SrZnSb2 (I4/mmm) by r²SCAN+rVV10 → unscreened plasma frequency 3.51 eV, rms electron group velocity at EF 9.59 ×10⁵ m/s, ρλ 47.0 ×10⁻¹⁶ Ω m², plasma frequency along the direction where it is lowest 0.64 eV, max. plasma freq. 4.28 eV, resistivity × MFP along the best axis 32.8 ×10⁻¹⁶ Ω m²